Computed values

- gaseous RhCl(PF3)2, name: chlorobis(trifluorophosphine)rhodium: binary-encounter-Bethe (BEB) theory on Hartree-Fock orbitals with an ωB97M-V threshold (remark: not checked against measurements; Hartree-Fock's electronic state may differ from DFT's) electron-impact ionisation rate coefficient for Maxwellian electrons at kT = 2 eV 3.1e-16 m³/s, electron-impact ionisation rate coefficient for Maxwellian electrons at kT = 3 eV 2.5e-15 m³/s, electron-impact ionisation rate coefficient for Maxwellian electrons at kT = 5 eV 1.7e-14 m³/s, electron-impact ionisation rate coefficient for Maxwellian electrons at kT = 10 eV 9.4e-14 m³/s
- (OH + H)/Si0.5Ge0.5(100) (one Si–OH and one Ge–H per dimer, alternate sides of the row), etch step (*Ge)2(*GeH)Si(OH) + HF(g) → (*Ge)2(*GeH)SiF + H2O(g) (HF replacing OH), at the Si that starts bonded to O at 1.66, Ge at 2.39, Ge at 2.39 and Ge at 2.46 Å, whose 1.66 Å bond breaks, 1.22 nm² cell: rev-vdW-DF2//r2SCAN+rVV10 (remark: r2SCAN+rVV10 missed its lab check on barriers; one random arrangement of the alloy) activation energy E_a with respect to the adsorbed reactant state 1.04 eV, transition-state energy relative to the separated reactants 0.38 eV, reverse barrier from the adsorbed products 1.19 eV